Computed values

* WCrCoIr (Pmmm): r²SCAN states at the Fermi level per eV per atom of its element (W 5d) 0.55, states at the Fermi level per eV per atom of its element (Cr 3d) 0.93, states at the Fermi level per eV per atom of its element (Co 3d) 0.77, states at the Fermi level per eV per atom of its element (Ir 5d) 0.48
* PdCuIn4 (P4/mmm): r²SCAN states at the Fermi level per eV per atom of its element (Pd 4d) 0.15, states at the Fermi level per eV per atom of its element (Cu 3d) 0.084, states at the Fermi level per eV per atom of its element (In 5s) 0.075, states at the Fermi level per eV per atom of its element (In 5p) 0.35
* Ba6MgAg2 (Immm): r²SCAN states at the Fermi level per eV per atom of its element (Ba 5d) 0.91, states at the Fermi level per eV per atom of its element (Ag 4d) 0.020
* Y3RhIr2Zn2In (Amm2): r²SCAN states at the Fermi level per eV per atom of its element (Y 4d) 0.68, states at the Fermi level per eV per atom of its element (Rh 4d) 0.39, states at the Fermi level per eV per atom of its element (Ir 5d) 0.40, states at the Fermi level per eV per atom of its element (Zn 3d) 0.012, states at the Fermi level per eV per atom of its element (In 5s) 0.083, states at the Fermi level per eV per atom of its element (In 5p) 0.59
* Fe4Ni3Si (Immm): r²SCAN states at the Fermi level per eV per atom of its element (Fe 3d) 0.57, states at the Fermi level per eV per atom of its element (Ni 3d) 0.45, states at the Fermi level per eV per atom of its element (Si 3p) 0.26
* TaNiRh2 (P4/mmm): r²SCAN states at the Fermi level per eV per atom of its element (Ta 5d) 0.13, states at the Fermi level per eV per atom of its element (Ni 3d) 0.50, states at the Fermi level per eV per atom of its element (Rh 4d) 0.37
* ZrTaZn6 (P4/mmm): r²SCAN states at the Fermi level per eV per atom of its element (Zr 4d) 1.47, states at the Fermi level per eV per atom of its element (Ta 5d) 1.18, states at the Fermi level per eV per atom of its element (Zn 3d) 0.015
* MnCu5 (Cmmm): r²SCAN states at the Fermi level per eV per atom of its element (Mn 3d) 0.39, states at the Fermi level per eV per atom of its element (Cu 3d) 0.097
* Sr3Sn5 (Cmcm): r²SCAN states at the Fermi level per eV per atom of its element (Sr 4d) 0.38, states at the Fermi level per eV per atom of its element (Sn 5s) 0.028, states at the Fermi level per eV per atom of its element (Sn 5p) 0.36
* ScPdPtCu (F-43m): r²SCAN states at the Fermi level per eV per atom of its element (Sc 3d) 0.44, states at the Fermi level per eV per atom of its element (Pd 4d) 0.26, states at the Fermi level per eV per atom of its element (Pt 5d) 0.24, states at the Fermi level per eV per atom of its element (Cu 3d) 0.11
* Sr3Ga3Si (C2/m): r²SCAN states at the Fermi level per eV per atom of its element (Sr 4d) 0.41, states at the Fermi level per eV per atom of its element (Ga 4s) 0.034, states at the Fermi level per eV per atom of its element (Ga 4p) 0.44, states at the Fermi level per eV per atom of its element (Si 3p) 0.25
* CoGa2Al6 (Immm): r²SCAN states at the Fermi level per eV per atom of its element (Co 3d) 0.21, states at the Fermi level per eV per atom of its element (Ga 4s) 0.017, states at the Fermi level per eV per atom of its element (Ga 4p) 0.24, states at the Fermi level per eV per atom of its element (Al 3p) 0.13